Computed values

* C2H6 adsorbed on germanium (100)-(2×1) terminated with one Cl per dimer atom, intact molecule, surface coverage 0.78 nm^-2: r2SCAN+rVV10 Q_Bader(adsorbate), net 0.00 e, vacuum energy level shift on adsorption -0.02 eV
* reaction Me-amd* + O* → CH3NC(CH3)NCH2* + OH* on Ru(10-11), Me-amd: N,N'-dimethylacetamidinate: rev-vdW-DF2 (remark: not checked against measurements) energy change of the surface reaction, each species adsorbed on its own 0.26 eV
* protolysis reaction NbF5(g) + (CH3)3CNH2(g) → Nb((CH3)3CNH)F4(g) + HF(g): ωB97X-D3(BJ) ΔS‡ (298 K, 1 bar, singlet path, vs. separated reactants) -163.9 J/(mol K), zero-point vibrational energy contribution to the enthalpy of activation from separated reactants along the singlet path -2.4 kJ mol⁻¹
* vitreous Hf2Si2O5N2, reaction Si-O + HF → Si-F + H-O of one molecule with one Si-O bond, for one 1.68 Å bond taken as typical, between an attacked Si with 2 O and 2 N nearest neighbours and a leaving O with 1 Si and 2 Hf at 92° and 127° to the bond: r2SCAN+rVV10 (remark: a learned potential made the glass; other bonds change too; the highest of 2 saddles; the attacked bond doesn't fully break; a higher saddle may lie on the way) change in zero-point energy from the isolated gas molecule and empty glass to the transition state -0.02 eV
* polar orthorhombic (Pca21) Hf0.5Zr0.5O2 with Ca on 6.25% of the cation sites and compensating vacancies on 3.12% of the O sites, (111) thin film under +2% biaxial strain, one quasirandom Hf15Zr15Ca2O62 supercell: r2SCAN+rVV10 average Bader charge per Ca atom 1.59 e, average Bader charge per Hf atom 2.73 e, average Bader charge per Zr atom 2.68 e, average Bader charge per O atom -1.36 e
* free pair of neutral copper and zirconium atoms, lowest-lying state found, measured from the free-atom dissociation limit: scalar-relativistic LDA (remark: not checked against measurements) interaction energy at a separation of 2 Å -1.967 eV, interaction energy at a separation of 2.2 Å -2.741 eV
* interstitial H2O (molecular or as 2 OH) in amorphous InGaZnO4 quenched at 270 K/ps, at a site beside a void where it rests at charge 0 as two hydroxyls, with O bonded to Zn at 2.00 Å, Zn at 2.06 Å, Ga at 2.11 Å, and O bonded to Zn at 2.06 Å, In at 2.11 Å, Fermi level at the conduction band minimum, against water vapour: HSE06 (remark: a learned potential made the glass; not checked against measurements, and a related check on crystals missed; without dispersion; one site in one model) energy required to form the defect in charge state 0 -1.12 eV
* amorphous 1:1:4 indium-gallium-zinc oxide, O atom (bonded to 1 In, 2 Ga and 1 Zn at 1.91 to 2.31 Å), defect-free quenched configuration #2: LAK on r2SCAN geometries (remark: such values missed their lab check; a learned potential made the glass) oxygen-17 quadrupolar coupling C_Q -2.59 MHz